DFT results

Task: estimate the HSE06 result for a V_Pt× center (4-fold site) in NiPt₃Ca₂Si₄ (space group P-4m2, no. 115) (30-atom cell, from the pure elements) (remark: doubtful: it includes the strain energy of another functional's geometry).
Answer: formation energy 2.8 eV

Q: What does N12 give for an Al_Hf× center in Al₈IrHf₂ (space group P4/mmm, no. 123) (33-atom cell, from the pure elements) (remark: doubtful: it includes the strain energy of another functional's geometry)?
A: The formation energy is 2.0 eV.

Q: What does r2SCAN give for a V_Se× center in yttrium fluoroselenide (YSeF) (space group P4/nmm, no. 129) (24-atom cell, from the pure elements)?
A: The formation energy is 4.4 eV.

Task: estimate the PET-OMAD-S (machine-learned potential) result for a V_B× center in ZrYB₄ (space group P6/mmm, no. 191) (24-atom cell, from the pure elements).
Answer: formation energy 3.2 eV

Q: What does MACE-MPA-0 (machine-learned potential) give for a Ga_Se× center (site 5 of 8) in Al₄Ga₃InSe₈ (space group P3m1, no. 156) (48-atom cell, from the pure elements) (remark: doubtful: it includes the strain energy of another functional's geometry)?
A: The formation energy is 2.4 eV.

Task: estimate the PBEsol result for a Hf_Al× center in AlHf₄C₂Te (space group P-6m2, no. 187) (32-atom cell, from the pure elements).
Answer: formation energy 1.6 eV

Task: estimate the OFR2 result for an Ir_Ca× center in Ir₄CaSi₂ (space group P4₂/mnm, no. 136) (28-atom cell, from the pure elements) (remark: doubtful: it includes the strain energy of another functional's geometry).
Answer: formation energy 4.3 eV

Q: What does PBEsol give for a V_Pt× center in AgPtF₆ (space group R-3, no. 148) (32-atom cell, from the pure elements)?
A: The formation energy is 5.6 eV.

Task: estimate the HSE06 result for a V_F× center in cerium fluorosulfide (CeSF) (space group P4/nmm, no. 129) (24-atom cell, from the pure elements) (remark: doubtful: it includes the strain energy of another functional's geometry).
Answer: formation energy -2.1 eV

Task: estimate the SevenNet-0+D3(BJ) (machine-learned potential) result for an Al_In× center in AlGa₂InAs₄ (space group Pmm2, no. 25) (32-atom cell, from the pure elements).
Answer: formation energy -0.6 eV

Task: estimate the r2SCAN result for a V_Cu× center in BiZnCu (space group F-43m, no. 216) (24-atom cell, from the pure elements) (remark: doubtful).
Answer: formation energy -0.2 eV

Q: What does MS-PBEl give for a neutral Pd vacancy in PdGeTe (space group P213) (24-atom cell, from the pure elements) (remark: doubtful: it includes the strain energy of another functional's geometry)?
A: The formation energy is 2.2 eV.

Q: What does LDA give for a Bi_Tl× center (site 1 of 2) in BiTl₂ScSe₄ (space group P2/m, no. 10) (32-atom cell, from the pure elements) (remark: doubtful: it includes the strain energy of another functional's geometry)?
A: The formation energy is 1.5 eV.

Q: What does PBEsol give for a Sn_Pb× center (next to 6 Se) in Sn₈Pb₂Se₅Te₅ (space group P1, no. 1) (40-atom cell, from the pure elements)?
A: The formation energy is 0.2 eV.

Q: What does PET-OMat-S (machine-learned potential) give for a Pt_Rh× center (site 2 of 3) in PtRh₆Mn (space group Pmmm, no. 47) (32-atom cell, from the pure elements)?
A: The formation energy is -0.2 eV.

Task: estimate the LDA result for a neutral Ge vacancy in La3AgAl3Ge2 (space group P31m) (27-atom cell, from the pure elements) (remark: doubtful: it includes the strain energy of another functional's geometry).
Answer: formation energy 2.0 eV

Q: What does r2SCAN give for a V_La× center in NiLaSiN (space group P4/nmm, no. 129) (32-atom cell, from the pure elements) (remark: doubtful)?
A: The formation energy is 4.8 eV.

Task: estimate the PBEsol result for a V_P× center in Pd₂SrGeP (space group I4mm, no. 107) (25-atom cell, from the pure elements).
Answer: formation energy 2.4 eV

Task: estimate the r2SCAN result for a V_Ir× center (site 2 of 2) in Ir₆WNb (space group P-6m2, no. 187) (24-atom cell, from the pure elements).
Answer: formation energy 2.7 eV

Task: estimate the r²SCAN+D3(BJ)-ATM result for a v_Hf× center in VTaHfC₂ (space group R3m, no. 160) (35-atom cell, from the pure elements).
Answer: formation energy 5.4 eV

Task: estimate the PET-OMat-S (machine-learned potential) result for a neutral Cu vacancy in AgCu4In (space group F-43m) (24-atom cell, from the pure elements).
Answer: formation energy 0.7 eV

Q: What does HSE06 give for a Cuᵢ× center in SnHgCu₂S₂Te₂ (space group C2, no. 5) (32-atom cell, from the pure elements) (remark: doubtful: it includes the strain energy of another functional's geometry)?
A: The formation energy is 1.3 eV.

Task: estimate the SevenNet-l3i5 (machine-learned potential) result for a V_K× center (14-fold site) in AgK₅O₂Cl₂ (space group Cmmm, no. 65) (30-atom cell, from the pure elements).
Answer: formation energy 1.4 eV

Q: What does PET-MAD-S 1.6 (machine-learned potential) give for a Tl_Fr× center in TlNaFr₂Cl₆ (space group Fm-3m, no. 225) (40-atom cell, from the pure elements)?
A: The formation energy is 2.7 eV.

Q: What does optB88-vdW give for a neutral H interstitial in Ge7Si7C2 (space group Cm) (32-atom cell, from the pure elements) (remark: doubtful: it includes the strain energy of another functional's geometry)?
A: The formation energy is 0.5 eV.

Q: What does MS1 give for a Pt_Ge× center (4-fold site) in PtCu₄Ca₂Ge₃ (space group P-4m2, no. 115) (30-atom cell, from the pure elements) (remark: doubtful: it includes the strain energy of another functional's geometry)?
A: The formation energy is -0.1 eV.

Task: estimate the PBEsol result for a neutral Sn-on-Ge antisite (next to 4 Sn) in Si7Ge3Sn4 (space group P1) (28-atom cell, from the pure elements).
Answer: formation energy 0.3 eV

Q: What does r2SCAN give for a neutral O interstitial in CdO (space group P63mc) (32-atom cell, O-rich)?
A: The formation energy is 1.4 eV.

Q: What does HSE06+D3(BJ) give for a neutral Se vacancy in NbWS3Se (space group Pm) (36-atom cell, from the pure elements) (remark: doubtful: it includes the strain energy of another functional's geometry)?
A: The formation energy is 3.2 eV.

Task: estimate the r²SCAN+rVV10 result for a V_S× center (site 4 of 7) in Zn₆Mg₂S₇Se (space group Cm, no. 8) (32-atom cell, from the pure elements) (remark: doubtful: it includes the strain energy of another functional's geometry).
Answer: formation energy 4.4 eV

Q: What does PBEsol give for a V_O× center (4-fold site) in plutonium sesquioxide (Pu₂O₃) (space group P-3m1, no. 164) (30-atom cell, O-rich) (remark: doubtful)?
A: The formation energy is 5.2 eV.

Q: What does r2SCAN give for a V_In× center in In₃AgY₃Ge₂ (space group P31m, no. 157) (27-atom cell, from the pure elements)?
A: The formation energy is 0.8 eV.